Simulation summary

crystal & case & method & remark & result \\
\hline
free-standing (010) slab of polar orthorhombic (Pca21) Hf$_{0.5}$Zr$_{0.5}$O$_{2}$ with 6 cation layers & polar axis: c, ordering: alternate Hf and Zr planes, adsorbate loading per face: 3 H$_{2}$O per 27 Å² & r²SCAN+rVV10 & not checked against measurements; some molecules are loosely bound and turn easily; sensitive to the arrangement of H & mean Bader charge of H2O bound to no cations (at the face with the lower vacuum level) -0.01 e \\
a free-standing (011) film of 8 cation layers cut from antipolar orthorhombic (Pbca) ZrO2 & indexed on a 10.1 × 5.3 × 5.1 Å cell, with 6 H2O taken up on each face per 74 Å² cell & r²SCAN+rVV10 & not checked against measurements & average net Bader charge of surface H$_{2}$O not coordinated to any cation -0.01 e \\